Computed values

crystal; space group; case; theory; density of states within about 0.4 eV of the Fermi energy [states/eV per atom]
Ca2MgPt4Al3; P-4m2; cadmium incorporated on the magnesium sublattice, substituted fraction x = 1/4; DFT (PBEsol); 0.420